Computed values

compound; symmetry; method; interband ε2 (0.5 eV); interband ε2 (0.75 eV); interband ε2 (1 eV); interband ε2 (1.25 eV); interband ε2 (1.5 eV); interband ε2 (2 eV)
Ga3Ni4Ti2; C2/m, No. 12; DFT (r2SCAN); 67; 38; 18; 17; 19; 20